| Formula | Space group | System | Theory | Remark | Isotropic component of the ¹⁷⁷Hf hyperfine tensor [MHz] | Dipolar ¹⁷⁷Hf hyperfine coupling constant T (A∥ = a_iso + 2T) [MHz] |
|---|---|---|---|---|---|---|
| m-hafnium(IV) oxide | - | N_O–Ca_Hf center, charge +2, spin 1/2, on the O site with 3 Hf at a mean 2.08 Å, about C1 symmetry, nucleus: Hf with 6 O at 2.01 to 2.24 Å, 3.14 Å from the atom with the most spin | HSE06 | the isotropic part lacks core polarization | 21.2 | 2.51 |
| hafnium zirconate | Pc, #7 | V_O–W_Hf center, polar orthorhombic phase, Hf and Zr in alternate (001) planes, charge +1, spin 1/2, on the O site with 2 Hf and 2 Zr at a mean 2.19 Å, about C1 symmetry, nucleus: Hf with 7 O at 2.04 to 2.24 Å, 3.5 Å from the atom with the most spin | r²SCAN on HSE06 geometries | hardly checked against measurements for such a metal; the isotropic part lacks core polarization | 16.5 | 0.73 |
| hafnium(IV) silicate | I4_1/amd, #141 | Si_Hf–Si_Hf center, charge +2, spin 1, about C1 symmetry, nucleus: Hf with 8 O at 2.08 to 2.33 Å, 4.01 Å from the atom with the most spin | DD-PBE0 on HSE06 geometries | the isotropic part lacks core polarization | -8.27 | -0.26 |
| beta-trisilicon tetranitride | P6_3/m, #176 | Hf_Si–C_Si center, charge -1, spin 1/2, about Cs symmetry, nucleus: Hf with 5 N at 2.01 to 2.30 Å, part of the defect, 2.97 Å from the atom with the most spin | DD-PBE0 on HSE06 geometries | the isotropic part lacks core polarization | 52.6 | -0.83 |
| hexagonal lanthanum sesquioxide | - | Y_La–Hf_La center, charge 0, spin 1/2, about C1 symmetry, nucleus: Hf with 6 O at 2.10 to 2.16 Å, part of the defect, 3.78 Å from the atom with the most spin | HSE06 | the isotropic part lacks core polarization | 14.2 | 0.27 |